{"compound": "anatase TiO₂", "space_group": "I4₁/amd", "system": "Cr_{Ti} defect, net spin 2 μB at charge 0 and 3 μB at charge -1", "method": "HISS", "mass-weighted atomic displacement between the relaxed 0 and -1 charge states [amu^½ Å]": 1.72, "maximum atomic displacement between charge states 0 and -1 [angstrom]": 0.14}